Calculated properties

Task: estimate the PBEsol on HSE06 geometries result for a lattice vacancy complexed with hydrogen in an interstitial position in diamond cubic Si [Fd-3m] (charge -1, spin 1, about C3v symmetry, nucleus: Si with 4 Si at 2.36 to 2.37 Å, 3.98 Å from the atom with the most spin, mean of 6 alike) (remark: the ground state is unsure; the isotropic part lacks core polarization).
Answer: isotropic hyperfine constant a(²⁹Si) -10.1 MHz and axial spin-dipolar term b of the ²⁹Si A-tensor (A∥ = a_iso + 2b) -1.80 MHz